Simulation summary

At the RPBE on rescaled r²SCAN geometries level, a pair of substitutional copper (replacing aluminum) and interstitial nitrogen atoms in cubic Al (Fm-3m) (108-atom host supercell) (remark: not checked against measurements; may not be converged with the k-mesh; only an order of magnitude, with no vibrational entropy) shows a log10 of the equilibrium pairing constant (the pairs' concentration over the product of the lone atoms', all per host atom, in dilute solution at 100 °C) of 1.2 and a log10 of the equilibrium pairing constant (the pairs' concentration over the product of the lone atoms', all per host atom, in dilute solution at 400 °C) of 1.1. According to scalar-relativistic Hartree-Fock, a pair of neutral Re and Ir atoms in vacuum (lowest electronic state found, unrestricted calculation) (remark: unlike r2SCAN's) has a net number of unpaired spins (1.8 Å apart) of 4 and a net number of unpaired spins (2 Å apart) of 6.